Task: estimate the r2SCAN result for an O atom (bonded to 2 Ga and 1 Zn; 3.01 Å from the defect) at interstitial H (charge -1; as H on metal; nearest metals Ga at 1.6 Å, Zn at 2.1 Å, Ga at 3.2 Å, Zn at 3.4 Å and In at 3.7 Å) in amorphous InGaZnO4 with a low mass density of 4.75 g cm⁻³ (remark: not checked against measurements; a learned potential made the glass; usually not the lowest form at this charge; without the cell's charged background, about 0.2 eV higher per unit of positive charge; with the core hole its sign may differ).
Answer: initial-state O 1s binding-energy shift (relative to its element's mean in the defect-free film) -0.47 eV and initial-state O 1s binding-energy shift (relative to the same atom without the defect) -0.12 eV